Simulation summary

GGA-PBE predicts that phenacite-type germanium nitride (-1% biaxial strain in the (0001) plane) has an ε⊥ (normal to the (0001) plane) of 0.495 %.

GGA-PBEsol predicts that Ga3AlSb4 (Pmm2) has a density of 5.218 g/cc, an average nearest-neighbor distance of 2.650 Å, an a-axis length of 4.341 Å, a lattice parameter b of 8.682 Å, a cell length c of 6.108 Å and an average distance from the Sb site to its 4 nearest neighbors of 2.654 Å.

GGA-PBEsol gives MgCd2ZnS4 (Pm) (+2.4% biaxial strain in the (001) plane) a theoretical Eg of 1.44 eV.

r²SCAN+rVV10 predicts that Fe3NiB4 (Cm) has a net spin moment of 0.61 μ_B/atom.

PET-OMat-S (machine-learned potential) predicts that RuCuAl2 (P4/mmm) has a min. optical phonon freq. at Γ (imag. as negative) of 141.2 cm-1.

GGA-PBEsol predicts that NbMoRuCo (Pmmm) has an incompressibility of 263 GPa.

GFN1-xTB (tight binding) gives Ge3Si7 (R3m) a theoretical lowest direct bandgap of 0.660 eV.

r²SCAN predicts that alpha-SnCN2H5I3 (Amm2) (-1.5% uniaxial strain along [010]) has a longest Sn bond length in the first coordination shell of 3.752 Å and a ⟨ε⊥⟩ of 2.054 %.

GGA-PBEsol gives CoFe (Cm) (+2.4% uniaxial strain along [100]) a density of states within about 0.2 eV of the Fermi energy of 0.810 states/eV per atom, a degree of spin polarisation around EF of -61.47 %, a highest spin moment of any atom of 2.597 Bohr magnetons, a ΔE vs. the undeformed cell of 3.535 meV per atom and a uniaxial stress (tension positive) of 4.461 GPa. Experimentally, unstrained CoFe (Pm-3m) has an ordered moment of 2.9 μB (for Fe).

LDA gives Ta4Co7Cu (C2/m) (+1% biaxial strain in the (100) plane) a density of states within about 0.4 eV of the Fermi energy of 1.353 states/eV per atom.

PBE+D3(BJ) predicts that HfPtS2Se2 (Pm) (+3% shear strain between [010] and [100]) has a min. optical phonon freq. at Γ (imag. as negative) of 74.60 cm-1.

PET-OMat-S (machine-learned potential) gives AuCrTe2 (P-3m1) (-1% biaxial strain in the (11-20) plane) a ΔE vs. the undeformed cell of 1.004 meV per atom and a mean in-plane stress (negative in compression) of -0.678 GPa.

GGA-PBEsol predicts that cubic potassium hexachlorostannate (-1% uniaxial strain along [111]) has a ΔE vs. the undeformed cell of 0.261 meV per atom and a uniaxial stress (tension positive) of -0.239 GPa.

GGA-PBEsol gives Pd2Pt3Ni3 (Pmmm) (on the lattice of Fe2Pt3Ni3) a density of states within about 0.2 eV of the Fermi energy of 1.577 states/eV per atom, a degree of spin polarisation around EF of -40.46 % and a highest spin moment of any atom of 0.734 Bohr magnetons.

r²SCAN predicts that CoPdNi2Si8 (Cm) (-0.8% biaxial strain in the (001) plane) has an a-axis length of 12.67 Å, a lattice parameter b of 3.796 Å, a cell length c of 6.749 Å, a density of 5.250 g/cc, an average nearest-neighbor distance of 2.312 Å and a min. Pd–1NN distance of 2.434 Å.

GGA-PBE gives a nanosheet of Hf3S5Te (remark: doubtful) an electron affinity χ of 4.92 eV.

WC gives C54 titanium disilicide (-2% biaxial strain in the (001) plane) a density of states within about 0.2 eV of the Fermi energy of 0.353 states/eV per atom.

MACE-MPA-0 (machine-learned potential) predicts that RuTiCN (P63mc) has a second-order elastic constant C44 of 49.02 GPa, an isotropic Poisson ratio (VRH) of 0.330, an aggregate compressional wave velocity VP of 6.242 km s⁻¹, a transverse acoustic velocity vT in polycrystalline form of 3.145 km s⁻¹ and a Debye temperature from elastic constants of 490.4 K.

PET-OMat-S (machine-learned potential) gives Mg2AlNbS6 (R3) a min. optical phonon freq. at Γ (imag. as negative) of 101.9 cm-1.

PBE+U predicts that 1T-Li2MnO2 (+1.5% uniaxial strain along [0001]) has a highest spin moment of any atom of 4.539 Bohr magnetons.

GGA-PBE gives Zr3BC2 (I4/mmm) (at 16 GPa) an a-axis length of 3.291 Å, a density of 6.790 g/cc and an average distance from the Zr site to its 6 nearest neighbors of 2.325 Å.

GFN1-xTB (tight binding) gives HfTi3O8 (P2) (+2.25% biaxial strain in the (001) plane, other dimensions held) a ΔE vs. the undeformed cell of 7.446 meV per atom and a mean in-plane stress (negative in compression) of 5.138 GPa.

SevenNet-0 (machine-learned potential) gives Nb4C3Si (P63/mmc) (-1% uniaxial strain along [0001]) a V/N of 12.8 Å^3/atom.

PET-OMAD-S (machine-learned potential) predicts that WS3 (tungsten trisulfide) (P4/nmm) (remark: doubtful: it relaxed to a cell whose proportions differ from the given one's by over 8%) has a V/N of 28.4 Å^3/atom.

r²SCAN predicts that YSc3InN5 (Cm) (+3.6% uniaxial strain along [010]) has a me* of 0.42 m_e.

GGA-PBE gives Ta3NbO10 (Pm) a me* of 0.66 m_e.

GGA-PBEsol gives Pt3Au (Pm-3m) a density of states within about 0.2 eV of the Fermi energy of 1.102 states/eV per atom.

GGA-PBEsol predicts that TiV2NbO8 (Cmm2) (-2% uniaxial strain along [001]) has an a-axis length of 6.538 Å, a lattice parameter b of 6.599 Å, a cell length c of 5.731 Å, a density of 4.978 g/cc, an average nearest-neighbor distance of 1.913 Å and a min. Ti–1NN distance of 1.930 Å.

PBEsol+D3(BJ) predicts that In5P3As2 (R3m) (remark: doubtful: the gap is so narrow that the bands may be inverted) has a directional harmonic mean hole mass ⟨1/mh*⟩⁻¹ of 0.065 m_e.

GGA-PBEsol predicts that Cd2HfTiO6 (R3) has an a-axis length of 5.438 Å, a cell length c of 13.94 Å, a density of 7.635 g/cc, an average nearest-neighbor distance of 2.021 Å, a min. Cd–1NN distance of 2.202 Å and a longest Cd bond length in the first coordination shell of 2.493 Å.

GGA-PBEsol gives SrMg2Tl (P4/mmm) a V/N of 28.8 Å^3/atom.

GGA-PBEsol gives MgHgF3 (Pm-3m) an a-axis length of 3.991 Å, a density of 7.364 g/cc and an average nearest-neighbor distance of 2.161 Å.